DFT results

Task: estimate the HSE06 on r2SCAN geometries result for a Ga atom (bonded to 4 O; 3.18 Å from the defect) at interstitial H (charge -1; as H on metal; nearest metals In at 1.8 Å, In at 2.8 Å, Zn at 2.9 Å, Ga at 3.2 Å and In at 3.2 Å) in amorphous In-Ga-Zn oxide (In:Ga:Zn = 10:1:1) (remark: such values missed their lab check; a learned potential made the glass; usually not the lowest form at this charge; includes a lasting rearrangement of the glass).
Answer: C_Q(⁷¹Ga) -10.6 MHz

Q: What does r²SCAN give for an O atom (bonded to 1 In and 2 Ga; 3.44 Å from the defect) at interstitial H (charge -1; as a hydroxyl; nearest metals Ga at 2.5 Å, Ga at 2.5 Å, Ga at 2.5 Å, Ga at 2.6 Å and In at 2.8 Å) in a-InGaO (In:Ga = 1:2) (remark: not checked against measurements; a learned potential made the glass; metals trap two of the electrons, and in HSE06 such forms are almost never as stable as charge +1; includes a lasting rearrangement of the glass; without the cell's charged background, about 0.2 eV higher per unit of positive charge; with the core hole its sign may differ)?
A: The O 1s binding energy shift without final-state effects, relative to the O average in the defect-free film is -0.24 eV and the initial-state chemical shift of the O 1s XPS binding energy from the same atom's defect-free value is -0.19 eV.